First-principles data

* Li2SiTe3 in Imm2: DFT-HSE06 theoretical VBM–CBM gap 0.9 eV
* Sc2HfZr2Co2 in P1, uniaxial strain ε = -2% along [100]: DFT-HSE06 theoretical VBM–CBM gap 0.0 eV
* In5AlN3Sb3 in Amm2: DFT-PBEsol E_form 0.3 eV atom⁻¹
* C3H6CrN2O6 in P21/m, pressurized to 0.5 GPa: DFT (LDA) volume per atom 9 Å3/atom